Computed values

| compound | symmetry | case | functional | remark | result |
|---|---|---|---|---|---|
| Au3 cluster adsorbed on the bare theta-TaN(0001) surface with Ta termination | - | lowest heaped or upright form | PBEsol | - | minimum Au-Au interatomic distance in the cluster 2.64 angstrom; minimum distance to surface Ta atoms 2.71 angstrom; cluster net charge from Bader analysis -1.41 e; cluster-projected net spin moment, Hirshfeld scheme 0.0 μ_B; E_adh, frozen free-cluster reference (positive = bound) 8.10 eV |
| (0001)-oriented β-Si3N4 with surface concentrations of 6.0 × 10¹⁴ NH2/cm² and 6.0 × 10¹⁴ NH/cm² | - | O atom (bonded to H and C; accepting an H bond from N, donating an H bond to O) of intact adsorbed hexafluoroacetylacetone (enol), coverage 0.67 per nm² | PBEsol ΔSCF on r2SCAN+rVV10 geometries | not checked against measurements; at best metastable, as a reacted form is lower | core-level O 1s binding-energy shift (relative to O bonded to H and C in gaseous Hhfac) -4.39 eV |
| pristine ruthenium (0001) substrate | - | C atom (bonded to 3 H and Si; one of 3 alike) of intact adsorbed SiMe3(NEt2), coverage 0.99 per nm² | PBEsol ΔSCF on r2SCAN+rVV10 geometries | its lab check passed, but had no case like this; the hole is probably overscreened in this small cell; a charge-transfer final state, so the main line may lie higher | Fermi-referenced C 1s XPS binding energy calibrated to a single measured peak 284.97 eV |
| SiO2(101) (α-cristobalite, 4.9 NH2/nm²) | - | band of the Si-N stretch of NH2 bonded to Si (mixed with the motion of the slab's own bonds; rock of NH2 bonded to Si; 2 modes per cell) at the reacting site before the step N-H* + HfCl4 → N-HfCl3* + HCl, 1.6 nm² cell | r2SCAN+rVV10 | such values missed their lab check in r2SCAN+rVV10; one of several forms of this termination | mean harmonic wavenumber weighted by IR intensity 895 cm-1; harmonic wavenumber after deuteration (H → D) 852 cm-1 |
| the first transition state in the aqueous cleavage of the Sn-O bond of Sn(CH3)(OH)2-OSn(OH)2CH3 (a cluster model of a tin-oxo resist) by NH3 | - | 3 further explicit waters, etchant at 1 mol/L, a path on which the metal first binds the new group; at this point: Sn-N forms | B3LYP-D4/C-PCM | - | interatomic distance r(Sn-O) for the bond to the departing group 1.985 angstrom; imaginary frequency magnitude 120 cm-1; tin–nitrogen separation along the forming bond 3.140 angstrom; angle between the incoming and leaving groups at the reaction center 79 deg |
| a-Al2O3 with an OH site density of 7.2 sites/nm² | - | GeCl4 adsorbed, 1.11 nm² cell | transition-state theory on optB88-vdW//r2SCAN+rVV10 | not checked against measurements; includes a surface proton's move; one patch of a glass that a learned potential made; the slab has a lower form | Arrhenius Ea for molecular desorption at 250 °C 0.79 eV; log10 of the rate coefficient for molecular desorption in s⁻¹ at 150 °C 7.7; log10 of the rate coefficient for molecular desorption in s⁻¹ at 250 °C 9.5; log10 of the rate coefficient for molecular desorption in s⁻¹ at 350 °C 10.7; log10 of the rate coefficient for molecular desorption in s⁻¹ at 450 °C 11.5 |
| amorphous InGaZnO4 cooled from the melt at 3 K/ps | - | O atom (bonded to 1 In and 2 Ga; 3.23 Å from the defect) at an O vacancy holding one H (charge +1; as H on metal; the missing O was bonded to 2 In and 1 Zn; nearest metals Zn at 1.8 Å, In at 2.1 Å, In at 2.1 Å, Ga at 3.3 Å and Zn at 3.5 Å) | r2SCAN | not checked against measurements; a learned potential made the glass; without the cell's charged background, about 0.2 eV higher per unit of positive charge; with the core hole its sign may differ | initial-state O 1s core-level binding energy shift relative to the O average in the defect-free film -0.10 eV; O 1s BE shift (initial state only, same atom, defective minus pristine) 0.16 eV |
| Si dangling bond (backed by two Si and one O) with added SH near the interface of HfO2 on Si(001) | - | 0.5 Å into the Si from interface 1, the upper (001) face of Si against HfO2 | HSE06 | one site in one model; shallow levels aren't counted; a lower structure may be missing; the passivant also bonds to other atoms | stable charge state throughout the Si band gap 0.00 e |
| pristine molybdenum (110) substrate | - | C atom (bonded to 3 H and N; one of 2 alike) of intact adsorbed SiMe3(NMe2), coverage 0.89 per nm² | PBEsol ΔSCF on r2SCAN+rVV10 geometries | not checked against measurements; at best metastable, as a reacted form is lower | C 1s binding energy plus the adsorbate-free surface's work function, minus the 1s binding energy of C bonded to 3 H and one N in gas-phase Me3SiNMe2 -0.65 eV |
| decomposition of surface-bound WOF2 to surface-bound WOF and fluorine adatom on W(110) | - | - | harmonic transition-state theory on r2SCAN+rVV10//rev-vdW-DF2 | the same calculation in rev-vdW-DF2 missed its lab check on barriers | log10(kf/s⁻¹) at 200 °C 10.7; log10(kf/s⁻¹) at 300 °C 11.1; log10(kf/s⁻¹) at 400 °C 11.3; common logarithm of the rate constant of the back reaction in s⁻¹ per site, at 300 °C and unit coverages 8.2; reactive sticking coefficient at 300 °C (log10) 0.0 |
| RuAl | Pm-3m | step along [011] on the Al-ended (100) surface, unreconstructed, one layer high, from the vicinal (2 -1 1) surface with terraces 4.2 Å wide, second lowest-energy edge termination in PBEsol at midway chemical potentials, whose least coordinated atom is Al with 4 neighbours, with 1 more Al atom per period than the crystal and its terraces would have | PBEsol | - | step relaxation energy per period (unrelaxed minus relaxed) -70 meV; additional missing neighbours per period along the step compared with the terraces (within 3.09 Å) 12; repeat distance along the step 4.21 angstrom; height of the surface step 2.98 angstrom |
| a free-standing (010) film of 6 cation layers cut from monoclinic (P21/c) HfO2 | - | with 1 H2O taken up on each face per 26 Å² cell | HSE06 on r2SCAN+rVV10 geometries | not checked against measurements; sensitive to the arrangement of H; the k-mesh can miss a band edge | bulk-based electron affinity of the surface with the higher vacuum level 2.19 eV; depth of the bulk conduction band minimum below vacuum on the lower-vacuum-level side 1.89 eV |
| amorphous indium gallium zinc oxide with an atomic ratio of In:Ga:Zn = 2:1:2 | - | Zn atom (bonded to 5 O; to 4 O without the defect; 3.27 Å from the defect) at an O vacancy holding one H (charge -1; as H on metal; the missing O was bonded to 1 In, 1 Ga and 2 Zn; nearest metals Ga at 1.5 Å, In at 1.9 Å, Zn at 2.2 Å, In at 3.0 Å and In at 3.6 Å) | HSE06 on r2SCAN geometries | such values missed their lab check; a learned potential made the glass; metals trap two of the electrons, and in HSE06 such forms are almost never as stable as charge +1; the sign means little, as η is near 1 | ⁶⁷Zn quadrupolar coupling constant C_Q 19.0 MHz |
| osmium | P63/mmc | freestanding (11-20) thin film (t = 1.1 nm), 8 atomic layers | RPBE on rescaled r2SCAN geometries | the relaxation wasn't fully converged; functionals differ widely on its moments | largest local magnetic moment on any atom 0.00 μ_B |
| Ti(NH)Br4(ad) → Ti(HBr)NBr3(ad) on TiN(100) (N/Ti-terminated) | - | - | harmonic transition-state theory on r2SCAN+rVV10//rev-vdW-DF2 | the same calculation in rev-vdW-DF2 missed its lab check on barriers; no saddle was found on the path | log10(kf/s⁻¹) at 200 °C -1.3; log10(kf/s⁻¹) at 300 °C 1.5; log10(kf/s⁻¹) at 400 °C 3.4 |
| an isolated pair of neutral O and As atoms | - | lowest electronic state found, spin-unrestricted | scalar-relativistic r2SCAN | - | ⟨S²⟩(R = 1 Å) 0.76; ⟨S²⟩(R = 1.1 Å) 0.75; ⟨S²⟩(R = 1.2 Å) 0.75; ⟨S²⟩(R = 1.3 Å) 0.75; ⟨S²⟩(R = 1.4 Å) 0.76 |
| lone W atom on a substrate-free pristine 1H-MoSe2 single layer | - | - | r2SCAN+rVV10 | this method missed its lab check; a lower state that displaces an atom of the sheet isn't counted | binding energy at the most stable site, relative to the free atom (positive = bound) 3.00 eV; lowest-energy-site energy with respect to bulk tungsten 5.36 eV |
| the gas-phase reaction ReBr2 → ReBr + Br | - | - | ωB97M-V//PBE0-D3(BJ) | a ground state's spin is unsure | ΔH_diss(298 K) of the bond 378.4 kJ mol⁻¹; free energy change ΔG for the reaction at 298 K, 1 bar 341 kJ mol⁻¹; free energy change ΔG for the reaction at 500 K, 1 bar 313 kJ mol⁻¹; free energy change ΔG for the reaction at 700 K, 1 bar 285 kJ mol⁻¹ |
| the gas-phase dissociation Mo(PF3)5⁻ → Mo(PF3)4⁻ + PF3 | - | - | ωB97M-V//ωB97X-D3(BJ) | not checked against measurements | energy of dissociation at 0 K 2.02 eV |
| H–Cd pair (neutral atoms, isolated) | - | lowest electronic state found, relative to the separate atoms | scalar-relativistic Hartree-Fock | not checked against measurements | interatomic potential energy U(r) at r = 0.25 Å 634.0 eV; interatomic potential energy U(r) at r = 0.3 Å 432.5 eV; interatomic potential energy U(r) at r = 0.35 Å 301.1 eV; interatomic potential energy U(r) at r = 0.4 Å 212.7 eV; interatomic potential energy U(r) at r = 0.45 Å 152.5 eV; interatomic potential energy U(r) at r = 0.5 Å 111.2 eV |
| NH3* + F* → NH2* + HF* on Al-terminated Al3Ta(110) | - | - | RPBE//rev-vdW-DF2 | not checked against measurements | reaction energy for separately adsorbed reactants and products 0.97 eV |
| a free-standing (111) film of 8 cation layers cut from polar orthorhombic (Pca21) ZrO2 | - | polar axis c, with 4 H2O taken up on each face and 1 × (H⁺ taken off on the positive face and H⁺ added on the negative face) per 46 Å² cell | r2SCAN+rVV10 | not checked against measurements | out-of-plane distance between metal-ion layers 1 and 2, numbered from the positively poled face 2.948 angstrom; out-of-plane distance between metal-ion layers 2 and 3, numbered from the positively poled face 2.957 angstrom; out-of-plane distance between metal-ion layers 3 and 4, numbered from the positively poled face 2.963 angstrom; out-of-plane distance between metal-ion layers 4 and 5, numbered from the positively poled face 2.965 angstrom; out-of-plane distance between metal-ion layers 5 and 6, numbered from the positively poled face 2.967 angstrom; out-of-plane distance between metal-ion layers 6 and 7, numbered from the positively poled face 2.965 angstrom |
| amorphous indium gallium zinc oxide with an atomic ratio of In:Ga:Zn = 4:1:1 | - | O atom (bonded to 2 In and 1 Ga; 1.66 Å from the defect) at interstitial H (charge +1; as a hydroxyl; nearest metals In at 2.7 Å, Ga at 2.7 Å, In at 2.7 Å, In at 2.8 Å and In at 2.9 Å) | r2SCAN | such values missed their lab check; a learned potential made the glass | C_Q (e²qQ/h) of ¹⁷O 2.84 MHz; asymmetry ηQ of the quadrupole coupling tensor 0.89 |
| chlorine-terminated Si(110) surface | - | reaction GeH4(g) + Cl* → GeH3* + HCl(g) (exchange with a surface group; the two bonds swap partners) at a surface Si atom, 1.25 nm² cell | ωB97M-V//r2SCAN+rVV10 with a CCSD(T) cluster correction | not checked against measurements; includes the strain of a crowded layer | Ea (relative to the adsorbed state) 3.68 eV; transition state energy with respect to the isolated reactants 3.49 eV; reverse barrier from the adsorbed products 0.72 eV |
| wurtzite AlN doped with 33.3% Gd on the cation sites | - | stress-free, one quasi-random Al32Gd16N48 cell, lowest unconstrained path found for polarization reversal in 48 formula units | HSE06 on r2SCAN+rVV10 geometries | 4f levels left out | computed electronic band gap (at the transition state) 3.57 eV |
| gas-phase dissociative ionization e⁻ + Si(nPr)(OMe) → Si(OMe)⁺ + nPr + 2 e⁻ | - | - | PBE0-D3(BJ)//ωB97X-D3(BJ) | not checked against measurements | thermodynamic threshold energy at 0 K 9.21 eV |
| Rh(211) with adsorbed BBB | - | - | rev-vdW-DF2 | this method missed its lab check; the surface itself rearranges; some starts fell apart, so it may be short-lived | formation energy relative to BH3(g) and H2(g) -4.95 eV |
| acac ligand fragmentation (acac* → CH3C(O)CC(CH3)O* + H*) on Ir(211) | - | acac: acetylacetonate | harmonic transition-state theory on RPBE//rev-vdW-DF2 | - | log10(kf/s⁻¹) at 200 °C 8.8; log10(kf/s⁻¹) at 300 °C 9.6; log10(kf/s⁻¹) at 400 °C 10.2; common logarithm of the rate constant of the back reaction in s⁻¹ per site, at 300 °C and unit coverages 4.4 |
| SiH2 on H-terminated Si0.5Ge0.5(100)-(2×1), with one H per dimer atom | - | coverage 0.82 per nm², reacted: its Si on 1 Ge and 1 Si, inserted into a surface bond, and in the surface 1 Ge-Si bond opened | RPBE-D3//r2SCAN+rVV10 | not checked against measurements; one random arrangement of the alloy | reactive adsorption energy from the gas (negative if exothermic) -2.97 eV |
| amorphous indium gallium zinc oxide with an atomic ratio of In:Ga:Zn = 5:1:3 | - | O atom (bonded to 1 In and 3 Zn; 3.05 Å from the defect) at an O vacancy holding one H (charge -1; as H on metal; the missing O was bonded to 2 In, 1 Ga and 1 Zn; nearest metals Ga at 2.0 Å, In at 2.2 Å, In at 2.2 Å, Zn at 2.3 Å and In at 3.4 Å) | HSE06 on r2SCAN geometries | such values missed their lab check; a learned potential made the glass; it may ionize in a larger cell; metals trap two of the electrons, and in HSE06 such forms are almost never as stable as charge +1 | C_Q (e²qQ/h) of ¹⁷O 5.80 MHz |
| Al segregated at the Σ3 (112)[1-10] symmetric tilt grain boundary in fcc Cu | - | substituting for Cu 2.5 Å from the boundary plane, one solute atom per 0.63 nm² | r2SCAN | this method missed its lab check | E_seg vs. substitutional solute in bulk Cu (E_seg < 0: segregation favored) 0.05 eV |
| phosphosilicate glass (PSG) with P:Si = 1:8 (Si32P4O74 model) | - | one HCl molecule, at one cell's lowest site, centred 2.96 Å from the nearest atom of the undisturbed glass, closest contact H to O 1.76 Å | r2SCAN on r2SCAN+rVV10 geometries | not checked against measurements; the glass is a bond-switching model; for the intact gas, which may also react with the glass | binding energy of the dissolved species in the host (free gas as zero, negative if bound) -0.25 eV |